Ca1 Ge1 Hf1 O5 (space group #15); r2SCAN; ΔE_hull: 0.0 meV atom⁻¹; cohesive energy per atom: 6.33 eV per atom; calculated density: 5.81 g/cc; E_form (SOC): -3.009 eV per atom
K3NaTl2Br6 (space group C2/m); r2SCAN+rVV10; formation enthalpy: -1.6 eV per atom
Ag2Se (space group Pnma); r2SCAN; V_zz(Se): 9.40 ×10²¹ V/m²; asymmetry parameter of the electric field gradient at Se: 0.69
K2 Mo1 O6 P1 (space group #42); r2SCAN+U; abs(C_Q) for Mo: 5.57 MHz; frequency of the uppermost Mo NQR line: 1.64 MHz; V_zz(P): -0.49 ×10²¹ V/m²; asymmetry parameter of the electric field gradient at P: 0.87